Calculated properties

At the r²SCAN level, Zr$_6$Al$_3$BC$_7$ (#160) shows a density of 5.51 g/cm³, an E$_{compound}$ − E$_{competing}$ phases of 142 meV atom⁻¹, a cohesive energy of 6.82 eV atom⁻¹ and a total density of states (TDOS) at E$_F$ of 0.13 per eV per atom.